Calculated properties

At the PBEsol ΔSCF on r2SCAN+rVV10 geometries level, a C atom (in C2H3O2; bonded to 2 O and C) of reacted acetic acid (split into C2H3O2 (on Sn) and H (on O)) on pristine rutile SnO2(110) (areal coverage of 0.78 per square nanometer) (remark: not checked against measurements; other products may be lower; less sure, as electrons probably drifted into a level that the hole pulls down) shows a core-level C 1s binding-energy shift (relative to C bonded to 2 O and C in gaseous AcOH) of -0.22 eV. At the HSE06 ΔSCF on r2SCAN+rVV10 geometries level, a C atom (in C6H14N; bonded to H, N and 2 C; C-N 1.47 Å, C-C 1.53 to 1.54 Å) of the adsorbed product of the step SiH3* → SiH2* + H* (earlier: SiH3(NiPr2) dissociates at its bond to NiPr2) on clean anatase-TiO2(101) slab (areal coverage of 0.86 per square nanometer) (remark: not checked against measurements; the product may have lower forms) shows a core-level C 1s binding-energy shift (relative to C bonded to H, N and 2 C in gaseous SiH3(NiPr2)) of -0.56 eV. At the HSE06 ΔSCF on r2SCAN+rVV10 geometries level, a C atom (in a molecule with no bond to the surface; bonded to 2 H, C and Si) of intact adsorbed (3-aminopropyl)triethoxysilane on α-cristobalite SiO2(101) slab terminated by 2.4 Me3SiO and 2.4 OH groups per nm² of surface (areal coverage of 0.61 per square nanometer) (remark: not checked against measurements; one of several forms of this termination) shows a core-level C 1s binding-energy shift (relative to C bonded to 2 H, C and Si in gaseous APTES) of -0.45 eV. According to PBEsol ΔSCF on r2SCAN+rVV10 geometries, a C atom (bonded to O and Co, and to O of the surface) of intact adsorbed Co(CO)3(NO) on hydroxylated monoclinic HfO2(-111), with 2.3 terminal OH and 2.3 bridging OH per nm² (coverage 0.76 per nm²) (remark: not checked against measurements; a bond of the surface opens; less sure, as electrons probably drifted into a level that the hole pulls down) has a core-level C 1s binding-energy shift (relative to C bonded to O and Co in gaseous Co(CO)3(NO)) of -1.48 eV. According to r2SCAN ΔSCF on r2SCAN+rVV10 geometries, a C atom (bonded to O and Co; one of 2 alike) of intact adsorbed dicobalt hexacarbonyl tert-butylacetylene on clean Ir(111) surface (areal coverage of 0.63 per square nanometer) (remark: not checked against measurements; partly dissociated, with a bond stretched by over 18%; at best metastable, as a reacted form is lower) has a core-level C 1s binding-energy shift (relative to C bonded to O and Co in gaseous CCTBA, a mean over 6 such atoms, after adding the adsorbate-free surface's work function) of -1.90 eV, an initial-state part of the C 1s shift (relative to C bonded to O and Co in gaseous CCTBA, a mean over 6 such atoms, after adding the adsorbate-free surface's work function) of 0.33 eV and a final-state (screening) part of the C 1s shift (relative to C bonded to O and Co in gaseous CCTBA, a mean over 6 such atoms, after adding the adsorbate-free surface's work function) of -2.23 eV. According to PBEsol ΔSCF on r2SCAN+rVV10 geometries, a C atom (bonded to 3 H and Si; C-Si 1.86 Å; one of 5 alike) of intact adsorbed SiMe3(NHSiMe3) on bare non-crystalline InGaZnO4 (areal coverage of 0.86 per square nanometer) (remark: not checked against measurements; one small patch, and a learned potential made the glass; a bond of the surface opens) has a core-level C 1s binding-energy shift (relative to C bonded to 3 H and Si in gaseous SiMe3(NHSiMe3)) of 0.25 eV. According to RPBE ΔSCF on r2SCAN+rVV10 geometries, a C atom (in C6H18N3Ti; bonded to 3 H and N; one of 6 alike) of the adsorbed product of the step Ti(NMe2)4 → Ti(NMe2)3* + NMe2* on bare W(110) (coverage 0.88 per nm²) (remark: not checked against measurements; the product may have lower forms) has a core-level C 1s binding-energy shift (relative to C bonded to 3 H and N in gaseous Ti(NMe2)4, a mean over 8 such atoms, after adding the adsorbate-free surface's work function) of -0.81 eV. At the HSE06 ΔSCF on r2SCAN+rVV10 geometries level, a C atom (in C2H5Zn; bonded to 2 H, C and Zn) of reacted ZnEt2 (split into C2H5Zn (on Cu and O) and C2H5O (with O from the slab, with no bond to the surface)) on bare Cu2O(111) (coverage 0.81 per nm²) (remark: not checked against measurements; another termination may be more stable; the surface is metastable, as it has a lower form; includes a rearrangement of the slab; other products may be lower) shows a core-level C 1s binding-energy shift (relative to C bonded to 2 H, C and Zn in gaseous ZnEt2) of -0.12 eV. According to PBEsol ΔSCF on r2SCAN+rVV10 geometries, a C atom (bonded to 3 H and N; one of 4 alike) of intact adsorbed SiH2(NMe2)2 on bare α-Al2O3(0001) (coverage 0.73 per nm²) (remark: not checked against measurements; partly dissociated, with a bond stretched by over 18%; a bond of the surface opens) has a core-level C 1s binding-energy shift (relative to C bonded to 3 H and N in gaseous SiH2(NMe2)2) of -0.52 eV. According to r2SCAN ΔSCF on r2SCAN+rVV10 geometries, a C atom (bonded to H and 2 C, and to 2 Ta of the surface; C-C 1.45 to 1.50 Å, C-surface Ta 2.35 to 2.42 Å) of intact adsorbed pyridine on clean Ta(110) surface (areal coverage of 0.81 per square nanometer) (remark: not checked against measurements) has a core-level C 1s binding-energy shift (relative to C bonded to H and 2 C in gaseous pyridine, 1.39 and 1.39 Å from its heavy neighbours, after adding the adsorbate-free surface's work function) of -1.60 eV, an initial-state part of the C 1s shift (relative to C bonded to H and 2 C in gaseous pyridine, 1.39 and 1.39 Å from its heavy neighbours, after adding the adsorbate-free surface's work function) of 1.53 eV and a final-state (screening) part of the C 1s shift (relative to C bonded to H and 2 C in gaseous pyridine, 1.39 and 1.39 Å from its heavy neighbours, after adding the adsorbate-free surface's work function) of -3.13 eV. At the PBEsol ΔSCF on r2SCAN+rVV10 geometries level, a C atom (in C11H10Co2O5; bonded to 2 C and 2 Co) of the adsorbed product of the step CCTBA → CO* + C11H10Co2O5* (CCTBA dissociates at its Co-C bond) on clean Co(0001) surface (areal coverage of 1.19 per square nanometer) (remark: not checked against measurements; the product may have lower forms) shows a core-level C 1s binding-energy shift (relative to C bonded to 2 C and 2 Co in gaseous CCTBA, after adding the adsorbate-free surface's work function) of -1.61 eV. At the HSE06 ΔSCF level, a C atom (bonded to 1 N at 1.62 Å and 4 Si at 1.84 to 1.88 Å; bonded to the added N; 1.7 Å into the 4H-SiC from the interface at the Si face (0001) of 4H-SiC) at a C dangling bond (backed by three Si, a C adatom over a second-layer C) with N in place of the C (charge +2; 0.1 Å into the 4H-SiC from the interface at the Si face (0001) of 4H-SiC) in a stack of 4H-SiC/SiO2 heterostructure formed on the polar faces (remark: atoms' shifts narrowly missed their lab check; one small model of the interface) shows a core-level C 1s binding-energy shift (relative to the mean line inside the 4H-SiC without the defect) of 2.37 eV.